First-principles data

α-cristobalite SiO2(101) with 4.9 single Si-OH groups per nm², etch step (*O)3Si(OH) + HF(g) + HF(g) → (*O)2SiF(OH) + *OH + HF(g) (HF breaking the Si-O back bond, with a second HF as the proton's relay), 1.63 nm^2 surface supercell by HSE06-D3(BJ)//r²SCAN+rVV10 (remark: r2SCAN+rVV10 missed its lab check on barriers) → E(TS) − E(adsorbed state) 1.54 eV, transition-state energy relative to the separated reactants 0.26 eV, barrier for the reverse step, starting from the adsorbed products 0.75 eV